Formula, Space group, Case, Theory, Remark, Result
InP, #216, "P vacancy at the P core of the perfect 60° dislocation, Burgers vector 1/2⟨110⟩, line along ⟨110⟩, glide plane (111), core structure: glide set, with a 5/7 ring and a single period, one defect per 16.7 Å of line", r²SCAN, not checked against measurements, ε(+1/-1) − E_VBM in the bulk 0.76 eV
GaAs, #216, "interstitial Ni at the As core of the Frank partial of vacancy type, (111) stacking fault bounded by a 1/3⟨111⟩ partial running along ⟨110⟩, minimum-energy core found, linear defect density 1 per 16.0 Å", HSE06 on r2SCAN geometries, "not checked against measurements; includes the potential of a charged line, which depends on the cell", "ε(+2/+1) − E_VBM,bulk at the core 0.34 eV; ε(+1/-2) − E_VBM,bulk at the core 1.01 eV"
GaP, #216, "O on P's site at the P core of the Lomer edge dislocation, Burgers vector 1/2⟨110⟩, line along ⟨110⟩, glide plane (001), core structure: 5/7 ring, one defect per 15.4 Å of line", HSE06 on r2SCAN geometries, "not checked against measurements; includes the potential of a charged line, which depends on the cell; the crystal between the cell's cores is strongly sheared", "ε(+1/-1) − E_VBM,bulk at the core 1.05 eV"
Ge, #227, "Au on Ge's site at the 30° Shockley partial, Burgers vector 1/6⟨112⟩, line along ⟨110⟩, glide plane (111), core structure: glide set, with its core atoms paired along the line, one defect per 16.1 Å of line", r²SCAN, not checked against measurements, ε(+1/0) − E_VBM in the bulk 0.05 eV; ε(0/-1) − E_VBM in the bulk 0.14 eV
AlN, P63mc, "N vacancy at the perfect basal screw dislocation, Burgers vector 1/3⟨11-20⟩, line along ⟨11-20⟩, core structure: shuffle set, in the middle of a six-membered ring, one defect per 12.4 Å of line", r²SCAN, not checked against measurements, ε(+1/0) − E_VBM in the bulk 3.61 eV; ε(0/-1) − E_VBM in the bulk 4.27 eV; ε(-1/-2) − E_VBM in the bulk 4.62 eV
Si, #227, "Se on Si's site at the perfect screw dislocation, Burgers vector 1/2⟨110⟩, line along ⟨110⟩, core structure: glide set, reconstructed with a double period, one defect per 15.4 Å of line", r²SCAN, not checked against measurements, "ε(+1/0) − E_VBM,bulk at the core 0.37 eV; ε(+2/+1) − E_VBM in the bulk 0.23 eV; ε(+1/0) − E_VBM in the bulk 0.58 eV"
SiC, #216, "S on C's site at the perfect screw dislocation, Burgers vector 1/2⟨110⟩, line along ⟨110⟩, core structure: glide set, reconstructed with a double period, one defect per 12.3 Å of line", r²SCAN, not checked against measurements, "ε(+2/+1) − E_VBM,bulk at the core 0.90 eV; ε(+1/0) − E_VBM,bulk at the core 1.54 eV"
AlAs, #216, "Be on Al's site at the As core of the perfect 60° dislocation, Burgers vector 1/2⟨110⟩, line along ⟨110⟩, glide plane (111), core structure: glide set, with a 5/7 ring and a single period, one defect per 16.1 Å of line", r²SCAN, "not checked against measurements; includes the potential of a charged line, which depends on the cell", "ε(+1/-1) − E_VBM,bulk at the core 0.92 eV"
BP, F-43m, "Ga on P's site at the P core of the 30° Shockley partial, Burgers vector 1/6⟨112⟩, line along ⟨110⟩, glide plane (111), core structure: glide set, with its core atoms paired along the line, one defect per 12.8 Å of line", HSE06 on r2SCAN geometries, "not checked against measurements; includes the potential of a charged line, which depends on the cell", "ε(-1/-2) − E_VBM,bulk at the core 0.83 eV"
ZnTe, #216, "Cl on Te's site at the Zn core of the 30° Shockley partial, Burgers vector 1/6⟨112⟩, line along ⟨110⟩, glide plane (111), core structure: glide set, unreconstructed, one defect per 17.3 Å of line", r²SCAN, not checked against measurements, ε(+1/-1) − E_VBM in the bulk 1.44 eV